Calculations on a sheet of PbO (P63mc) (4 layers) with hybrid DFT (HSE06) (remark: doubtful) yield an electron affinity (EA) of 2.13 eV. With hybrid DFT (HSE06), we obtain for a neutral native La interstitial in triclinic TiLaO₃ (P1̄, #2) (30-site supercell, all Δμ = 0 relative to the elemental phases) (remark: doubtful: it includes the strain energy of another functional's geometry) a defect formation enthalpy ΔHf of 1.59 eV. Calculations on a Sb dopant on a Si site in monoclinic CaSrSiO₄ (P2₁/m, #11) (1 of 4 replaced) with DFT-PBEsol yield a calculated width of the largest electronic gap close to EF of 2.367 eV and a calculated highest occupied to lowest unoccupied eigenvalue gap of 0.527 eV. Calculations on monoclinic CrPS₃Te (C2/m, #12) with rVV10 yield a magnetization M of 0.50 μB/atom. Calculations on the (101̄0) hexagonal CaBa₅ surface (P6̄2m, #189) (19.1-Å-thick slab) with hybrid DFT (HSE06) (remark: doubtful: the cells may differ in a second way, such as a distortion that only some of them made, so their differences needn't come from the stated change) yield a N(E) within ~0.2 eV of EF of 1.294 states/eV per atom. With DFT-PBEsol, we obtain for the (101) tetragonal PdNb₂Si₂ surface (P4/mbm, #127) (12.7-Å-thick slab) a work function Φ of 4.00 eV. With DFT (LDA), we obtain for the (10-10) surface of Pt2NiAl4 (R-3m) (3.6 Å film) a work function Φ of 4.15 eV. Calculations on monoclinic AlGa₂ScO₆ (C2/c, #15) with MACE-MPA-0 (machine-learned potential) yield a V/N of 11.1 Å³/atom. Calculations on a Ti dopant on a Hf site in orthorhombic Nb₂HfP (Cmcm, #63) (1 of 6 replaced) with MS-PBEl yield a N(E) within ~0.4 eV of EF of 0.514 states/eV per atom. Calculations on a Pb dopant on an In site (site 2 of 2) in tetragonal In₃RhMg₁₂ (P4/mmm, #123) (1 of 6 replaced) with MACE-MPA-0 (machine-learned potential) yield an energy of substitution of 0.10 eV. With DFT-PBEsol, we obtain for a (100)-oriented film of Nb₂CuO₆ (slab thickness of about 11 Å, indexed in the ordered cell, O atoms nearest the surface replaced with Se) a N(E) within ~0.2 eV of EF of 0.185 states/eV per atom and a spin polarization near the Fermi level of -31.00 %. Calculations on the (110) tetragonal MgCa₄ surface (I4/m, #87) (6.8-Å-thick slab) with hybrid DFT (HSE06) yield a calculated band gap of 0.00 eV. Calculations on a neutral Ag vacancy in a sheet of Ag2RuBr6 (36-atom cell) with DFT (r2SCAN) yield a valence band maximum below the vacuum level of 6.38 eV. With PET-OMAD-S (machine-learned potential), we obtain for monoclinic BiMg₂Ba₂SbH₂ (P2₁/m, #11) a bulk modulus B of 31 GPa. With DFT (LDA), we obtain for a two-dimensional structure of orthorhombic VSe₂ (Cmce, #64) (N = 4 layers) a N(E) within ~0.2 eV of EF of 0.548 states/eV per atom, a spin polarization near the Fermi level of -28.23 % and a highest spin moment of any atom of 0.849 μ_B. With HSEsol, we obtain for a (001)-oriented film of Sn₂Sr₅ (~8 Å thick, outermost Sn replaced by Pb) an electron affinity (EA) of 2.87 eV. Calculations on orthorhombic In₃Pd₄MgBa₂ (C222, #21) with DFT (r2SCAN) yield a N(E) within ~0.4 eV of EF of 0.505 states/eV per atom. Calculations on a neutral S-on-Se antisite (site 1 of 4) in NbWS2Se2 (Cm) (24-atom cell) with HISS yield a N(E) within ~0.4 eV of EF of 0.273 states/eV per atom. With DFT-PBEsol, we obtain for the (112̄0) trigonal CoSrAsO₆ surface (P312, #149) (9.7-Å-thick slab) a magnetization M of 0.22 μB/atom. With DFT-PBEsol, we obtain for the (112̄0) rhombohedral Cu₂NiLa surface (R3m, #160) (4.1-Å-thick slab) a calculated band gap of 0.00 eV. Calculations on the (100) monoclinic B₅P₂AsSb₂ surface (C2, #5) (7.7-Å-thick slab) with SCAN yield a valence band maximum below the vacuum level of 4.98 eV. Calculations on monoclinic Al₂In₄P₂Sb₃As (Pm, #6) with PET-OMAD-S (machine-learned potential) yield an E_form of -0.16 eV per atom. Calculations on a two-dimensional structure of monoclinic Mo₃S₅Te (Cm, #8) (N = 2 layers) with rVV10 yield a calculated direct gap Eg,dir of 0.802 eV. With PBEsol+DMFT, we obtain for neutral Mo on the S site (site 4 of 8) in trigonal MoNb₂ZrS₈ (P3m1, #156) (36 atoms/cell) (remark: doubtful: a label or description may not fit the structure that was computed) a largest local d moment surviving at long times in the paramagnet of 1.878 μ_B and a highest instantaneous on-site magnetic moment of the d electrons of 2.442 μ_B.